formula; case; functional; result
product complex of the gas-phase protolysis RhCp(CO)2 + HCl → RhCl(CO)2 + CpH; singlet; ωB97X-D3(BJ); "d(Rh–C) for the bond broken by the reaction 2.31 Å; MBO of the Rh–C bond that breaks in the reaction 0.74; d(H–Cl) for the bond broken by the reaction 4.99 Å; MBO of the H–Cl bond that breaks in the reaction 0.00; Rh–Cl separation for the bond created by the reaction 2.32 Å; Mayer bond order of the Rh–Cl bond formed in the reaction 0.73"
gaseous RhMeF⁻; triplet, anion of: fluoro(methyl)rhodium; ωB97X-D3(BJ); "R_Rh–C 2.102 Å; R_Rh–F 2.009 Å; bond angle ∠(C–Rh–F) 180 deg"
gaseous Rh(CO)(PMe3)⁺; singlet, cation of: carbonyl(trimethylphosphine)rhodium; ωB97X-D3(BJ); "centre-to-ligand Rh–C distance 1.816 Å; R_Rh–P 2.184 Å; bond angle ∠(C–Rh–P) 87 deg"
gas-phase protolysis Rh(CH2CHCHCH2)Cp + HCOOH → Rh(CH2CHCHCH2)(HCOO) + CpH; -; ωB97X-D3(BJ); "r(Rh–C) of the reacting bond in the first reactant 2.20 Å; Mayer bond order of the reacting Rh-C bond in the first reactant 1.89; Hirshfeld charge of Rh in the first reactant 0.34 e; bond distance d(H–O) (reactant 2, reacting bond) 0.97 Å; H-O Mayer BO (reacting bond, reactant 2) 0.95"
intermediate in the gas-phase ligand-exchange reaction Rh(CH2CHCH2)3 + AlH(CH3)2 → RhH(CH2CHCH2)2 + Al(CH2CHCH2)(CH3)2; singlet, with both the old and the new bonds; ωB97X-D3(BJ); "d(Rh–C) for the bond broken by the reaction 2.34 Å; MBO of the Rh–C bond that breaks in the reaction 0.70; d(Al–H) for the bond broken by the reaction 1.76 Å; MBO of the Al–H bond that breaks in the reaction 0.37; Rh–H separation for the bond created by the reaction 1.64 Å; Mayer bond order of the Rh–H bond formed in the reaction 0.54"
product complex for the gas-phase protonolysis reaction Rh(CH2CHCH2)(CO)2 + CH3OH → Rh(CH3O)(CO)2 + CH3CHCH2; singlet; ωB97X-D3(BJ); "d(Rh–C) for the bond broken by the reaction 2.29 Å; MBO of the Rh–C bond that breaks in the reaction 0.81; d(H–O) for the bond broken by the reaction 4.27 Å; MBO of the H–O bond that breaks in the reaction 0.00; Rh–O separation for the bond created by the reaction 1.96 Å; Mayer bond order of the Rh–O bond formed in the reaction 0.61"
intermediate of the gas-phase ligand exchange RhCp(CO)2 + Al(CH3)3 → Rh(CH3)(CO)2 + Al(CH3)2Cp; singlet, with both the old and the new bonds, off the path; ωB97X-D3(BJ); "d(Rh–C) for the bond broken by the reaction 2.38 Å; MBO of the Rh–C bond that breaks in the reaction 0.71; d(Al–C) for the bond broken by the reaction 2.21 Å; MBO of the Al–C bond that breaks in the reaction 0.43; Rh–C separation for the bond created by the reaction 2.17 Å; Mayer bond order of the Rh–C bond formed in the reaction 0.65"
product complex of the gas-phase protolysis Rh(C2H4)2Cp + CH3OH → Rh(C2H4)2(CH3O) + CpH; singlet; ωB97X-D3(BJ); "d(Rh–C) for the bond broken by the reaction 2.37 Å; MBO of the Rh–C bond that breaks in the reaction 0.71; d(H–O) for the bond broken by the reaction 4.83 Å; MBO of the H–O bond that breaks in the reaction 0.00; Rh–O separation for the bond created by the reaction 1.96 Å; Mayer bond order of the Rh–O bond formed in the reaction 0.60"
the product complex of the gas-phase protolysis Rh(EtCp)(CO)2 + HI → RhI(CO)2 + EtCpH; "singlet; EtCpH: 1-ethylcyclopentadiene"; ωB97X-D3(BJ); "d(Rh–C) for the bond broken by the reaction 2.32 Å; MBO of the Rh–C bond that breaks in the reaction 0.71; d(H–I) for the bond broken by the reaction 5.28 Å; MBO of the H–I bond that breaks in the reaction 0.00; Rh–I separation for the bond created by the reaction 2.62 Å; Mayer bond order of the Rh–I bond formed in the reaction 0.76"
transition state of the gas-phase ligand exchange Rh(cod)Cp + AlCl3 → Rh(cod)Cl + AlCpCl2; "singlet path, step 1 of 2; cod: 1,5-cyclooctadiene"; ωB97X-D3(BJ); "d(Rh–C) for the bond broken by the reaction 2.18 Å; MBO of the Rh–C bond that breaks in the reaction 1.29; d(Al–Cl) for the bond broken by the reaction 2.17 Å; MBO of the Al–Cl bond that breaks in the reaction 0.85; Rh–Cl separation for the bond created by the reaction 2.65 Å; Mayer bond order of the Rh–Cl bond formed in the reaction 0.34"
reactant adduct in the vapor-phase ligand-exchange step Rh(CH2CHCH2)3 + AlH(CH3)2 → RhH(CH2CHCH2)2 + Al(CH2CHCH2)(CH3)2; singlet; ωB97X-D3(BJ); "d(Rh–C) for the bond broken by the reaction 2.17 Å; MBO of the Rh–C bond that breaks in the reaction 1.78; d(Al–H) for the bond broken by the reaction 1.61 Å; MBO of the Al–H bond that breaks in the reaction 0.93; Rh–H separation for the bond created by the reaction 3.44 Å; Mayer bond order of the Rh–H bond formed in the reaction 0.03"
gaseous Rh(CO)(PF3)⁻; singlet, anion of: carbonyl(trifluorophosphine)rhodium; ωB97X-D3(BJ); "R_Rh–C 1.841 Å; R_Rh–P 2.074 Å; bond angle ∠(C–Rh–P) 120 deg"
gaseous Rh(CO)2(NO)⁻; doublet, anion of: dicarbonyl(nitrosyl)rhodium; ωB97X-D3(BJ); "centre-to-ligand Rh–C distance 1.868 Å; R_Rh–N 1.859 Å; C-Rh-C bond angle 97 deg; bond angle ∠(C–Rh–N) 131 deg"
gas-phase formation of Rh(CH3)(PF3)2 and Al(CH3)2Cl from RhCl(PF3)2 and Al(CH3)3 via ligand exchange; -; ωB97X-D3(BJ); "r_Rh–C (new bond in product 1) 2.06 Å; Rh-C Mayer BO (bond formed, product 1) 0.85; charge on Rh in the first product from Hirshfeld population analysis 0.12 e; new Al–Cl bond length in the second product 2.11 Å; Mayer bond index for the Al-Cl bond formed in the second product 1.14; Hirshfeld charge of the aluminum atom in the second product 0.58 e"